Calculations on a slab model of the orthorhombic Pca21 ZrO₂ (111) surface (free-standing, 5 cation layers) (polar axis c, at -1.5% biaxial strain, bare) with PBEsol on r2SCAN+rVV10 geometries (remark: not checked against measurements) yield a parent-crystal energy at the film's strain, referenced to the bulk monoclinic P21/c phase at zero strain of 63.7 meV per cation and a vacuum level offset ΔE_vac (positive polar face minus negative polar face) of -1.79 eV.

With B2GP-PLYP-D3(BJ)//ωB97X-D3(BJ), we obtain for electron-impact ion-pair formation from gas-phase SiHI giving SiH⁺ and I⁻ (remark: not checked against measurements) a 0 K thermochemical limit for the reaction of 7.93 eV.

Calculations on the second intermediate in the aqueous cleavage of the Ga-O bond of Ga(OH)2(H2O)-OGa(OH)2(H2O) (a cluster model of Ga2O3) by HF2⁻ with NH4⁺ (3 further explicit waters, etchant at 1 mol/L, its parts already together, a path on which the metal first binds the new group; at this point: with the bond whole and a new group other than water on the metal) with ωB97M-V/SMD//B3LYP-D4 yield a Wiberg bond order (WBO) of the gallium–oxygen bond to the leaving group of 0.49, a net atomic charge of the gallium centre from intrinsic atomic orbitals of 1.39 e and an IAO charge q(O) of the leaving atom of -0.84 e.

Calculations on one added water molecule (whole or as two hydroxyls) in amorphous In-Ga oxide (In:Ga = 3:1) (mean over sites beside voids) with HSE06 (remark: a learned potential made the glass; not checked against measurements, and a related check on crystals missed) yield a dissociation energy ΔE_diss (intact molecule → two hydroxyls) of -0.64 eV.

Calculations on (dimethylamino)dimethyl(octyl)silane adsorbed on bare W(110) (1.48 nm² cell) with transition-state theory on optB88-vdW//r2SCAN+rVV10 (remark: not checked against measurements; crowded by its periodic images) yield an activation energy for molecular desorption from the Arrhenius equation at 250 °C of 2.11 eV, a log10 of the molecular desorption rate constant in s⁻¹ at 150 °C of -3.5, a log10 of the molecular desorption rate constant in s⁻¹ at 250 °C of 1.3, a log10 of the molecular desorption rate constant in s⁻¹ at 350 °C of 4.5 and a log10 of the molecular desorption rate constant in s⁻¹ at 450 °C of 6.8.

Calculations on wurtzite AlN with Mg on 4.17% of the cation sites and O on 4.17% of the anion sites (stress-free, one quasi-random Al46Mg2N46O2 cell) with HSE06 (remark: the same calculation in r2SCAN+rVV10 missed its lab check) yield a squared thickness-mode coupling factor k_t² of 7.7 %.

With HSE06, we obtain for the Pd_Hf defect in baddeleyite-type hafnium(IV) oxide (net spin 1 μB at charge -3 and 0 μB at charge -4) (remark: it has rearranged away from the named sites; a lower electronic state was found; such values missed their lab check) a Franck–Condon relaxation energy in charge state -3 after a vertical transition from charge state -4 of 1.92 eV and a Franck–Condon relaxation energy in charge state -4 after a vertical transition from charge state -3 of 1.93 eV.

Calculations on a Si atom (bonded to 4 O at 1.59 to 1.63 Å; 2.1 Å into the amorphous SiO2 from the interface) in a stack of amorphous La2O3 on amorphous SiO2 with HSE06 (remark: one small model of the interface) yield an IAO partial charge on Si in the ground state of 1.82 e.

With r²SCAN, we obtain for the V_Ga defect in monoclinic gallium sesquioxide (on the Ga site with 4 O neighbours at a mean 1.84 Å, net spin 1 μB at charge 0 and 2 μB at charge -1, in a metastable form at charge 0) (remark: one charge is never the lowest (negative U); may be a broken-symmetry spin state; the host also self-traps holes; such energies were too low in their lab check) a vertical photoionization energy for hole emission from charge state 0 of 1.44 eV.

Calculations on electron-impact dissociative attachment of TeH(NCO) gas forming Te(NCO) and H⁻ with PBE0-D3(BJ)//ωB97X-D3(BJ) (remark: not checked against measurements) yield a 0 K thermochemical limit for the reaction of 1.92 eV.

With RPBE//rev-vdW-DF2, we obtain for the reaction Ru(C2H4)Cp(CO)2* → RuCp(CO)2* + C2H4* on Ru(10-15) (remark: the saddle is mainly another motion than the bond's breaking; the top lies below the separated reactants or products) a forward activation barrier from the adsorbed reactant of -0.06 eV.

Calculations on an O atom (bonded to 3 In; 3.26 Å from the defect) at an O vacancy holding two H (charge +2; as one H on metal and a hydroxyl; the missing O was bonded to 4 In; nearest metals In at 2.1 Å, In at 2.5 Å, In at 2.8 Å, In at 2.9 Å and In at 3.5 Å) in In₂O₃ in the amorphous phase with LAK on r2SCAN geometries (remark: such values missed their lab check; a learned potential made the glass) yield a ¹⁷O C_Q of 3.66 MHz.

With ωB97M-V//r2SCAN+rVV10 with a CCSD(T) cluster correction, we obtain for the reaction AsH3(g) + H* → AsH2* + H2(g) (exchange with a surface group; the two bonds swap partners) at a surface Si atom on hydrogen-terminated Si(001)-2×1 surface (2.36 nm² cell) (remark: not checked against measurements) a reactant adsorption energy (negative if bound) of -0.27 eV, a reaction energy from separated reactants to separated products of -0.39 eV, a reaction energy ΔE, separated reactants → adsorbed products (before desorption) of -0.42 eV and a desorption energy of the gaseous product of 0.03 eV.

With optB88-vdW//r2SCAN+rVV10, we obtain for the reaction Si-H* + MoO2Cl2 → Si-(MoO2Cl2·H)* on 4H-SiC(0001), with one H on each top Si atom (0.98 nm² cell) (remark: r2SCAN+rVV10 missed its lab check on barriers; on the hexagonally stacked one of this polytype's two terraces) an activation energy from the adsorbed state of 1.16 eV and a transition-state level, with the zero of energy at the separated reactants of 0.77 eV.

Calculations on thermal ALD of Mo on Mo(321) using MoO₂I₂ and O₂ (doses: 10 Pa for 2 s then 100 Pa for 10 s, with 5 s purges) with a mean-field microkinetic model on r2SCAN+rVV10//rev-vdW-DF2 (worse than guessing on published processes) (remark: this model missed its lab check; every site acts as a step edge in the model; saturation is unsure, as dense layers rebuild the surface; no growth of Mo, with solid MoO2 favoured; that may be false, as this functional puts deposition too far uphill) yield a net growth per cycle (GPC) of Mo at 100 °C of 0.00 atoms/nm², a net growth per cycle (GPC) of Mo at 200 °C of 0.00 atoms/nm² and a net growth per cycle (GPC) of Mo at 400 °C of 0.00 atoms/nm².

Calculations on the initial uptake of tetrakis(dimethylamido)hafnium with no inhibitor on Si0.5Ge0.5(100)-(2×1), with one H on each dimer atom versus amorphous HfO2 with 6.7 OH per nm² (precursor at 10 Pa) with transition-state theory on r2SCAN+rVV10 (no better than guessing on published processes) (remark: this method missed its lab check on sticking probabilities; first steps on ideal surfaces, not a film's selectivity; one patch of a glass that a learned potential made; this approach missed its lab check on selectivity; uptake on H-terminated SiGe may be too low) yield a log10 of the uptake rate on H-terminated SiGe over that on HfO2 (150 °C) of -2.8, a log10 of the uptake rate on H-terminated SiGe over that on HfO2 (250 °C) of -3.5 and a log10 of the uptake rate on H-terminated SiGe over that on HfO2 (350 °C) of -4.0.

Calculations on an In atom (bonded to 5 O; 2.33 Å from the defect) at an O vacancy holding two H (charge +2; as one H on metal and a hydroxyl; the missing O was bonded to 3 Ga; nearest metals Ga at 1.6 Å, Ga at 2.1 Å, Ga at 2.7 Å, Ga at 2.9 Å and In at 3.4 Å) in amorphous InGaZnO₄ quenched at 3 K/ps with HSE06 on r2SCAN geometries (remark: such values missed their lab check, which had only other elements; a learned potential made the glass; includes a lasting rearrangement of the glass) yield a quadrupole coupling constant C_Q of ¹¹⁵In of 274 MHz.

With TASK on r2SCAN geometries, we obtain for GaAs:C (F-43m, N_C = 8.1×10²⁰ cm⁻³, 3.7% of As sites) (periodic array of neutral dopants, at the undoped r2SCAN lattice, no spin-orbit coupling) (remark: not checked against measurements) a conduction band energy at the L point with respect to the CBM in the pristine host of 0.337 eV and a L-valley energy relative to the conduction band edge (doped minus undoped) of 0.222 eV.

With r2SCAN+rVV10, we obtain for a slab model of the orthorhombic Pca21 Hf₀.₅Zr₀.₅O₂ (101) surface (free-standing, 8 cation layers) (polar axis c, Hf and Zr in alternate planes, with 1 × (F⁻ added on the positive face and H⁺ added on the negative face) per 37 Å² cell) (remark: not checked against measurements) a ratio of mid-film to bulk polar displacement along the bulk polar direction of 114 %, an in-plane polar displacement of cations relative to anions at the film centre (magnitude) of 0.235 Å and a relative cation–anion displacement at the centre of the film (positive for cations shifted towards the positive surface) of 0.229 Å.

With PBE0-D3(BJ)//ωB97X-D3(BJ), we obtain for the electron-induced loss of a singly charged iodine cation from gas-phase GeI₃ leaving neutral GeI₂ and 2 free electrons (remark: not checked against measurements) a 0 K thermochemical limit for the reaction of 11.57 eV.

With rev-vdW-DF2, we obtain for BH₃* → BH₂* + H* on Cu(111) a B-H separation at the saddle point for the dissociating bond of 2.00 Å, an absolute value of the transition-state imaginary frequency, frozen slab of 607 cm⁻¹, a Q_ads^TS (Bader, net) of -0.36 e and a ZPVE correction to the forward barrier height of -0.09 eV.

Calculations on the Sr–I pair (neutral atoms, isolated) (lowest electronic state found, relative to the separate atoms) with scalar-relativistic Hartree-Fock (remark: not checked against measurements) yield an interaction energy at a separation of 2.4 Å of -0.345 eV and an interaction energy at a separation of 2.6 Å of -1.898 eV.

Calculations on the Nᵢ defect in aluminium (Fm3̄m) (most stable site, N next to 4 Al, N taken from NH3 with release of H2) with r2SCAN+rVV10 on rescaled r2SCAN geometries (remark: the same calculation in r2SCAN missed its lab check on heats of solution) yield a solution energy E_sol excluding zero-point energy of 0.08 eV and a ΔE_sol (with r2SCAN ZPE correction) of -0.33 eV.

Calculations on the Tc + Tc system (two neutral atoms in free space) (lowest electronic state found) with scalar-relativistic r2SCAN yield a relative energy E_rel of the second-lowest vs. the lowest electronic configuration found at 0.4 Å of 0.15 eV, a relative energy E_rel of the second-lowest vs. the lowest electronic configuration found at 0.45 Å of 0.29 eV, a relative energy E_rel of the second-lowest vs. the lowest electronic configuration found at 0.5 Å of 0.22 eV, a relative energy E_rel of the second-lowest vs. the lowest electronic configuration found at 0.6 Å of 0.22 eV, a relative energy E_rel of the second-lowest vs. the lowest electronic configuration found at 0.7 Å of 0.18 eV and a relative energy E_rel of the second-lowest vs. the lowest electronic configuration found at 0.8 Å of 0.69 eV.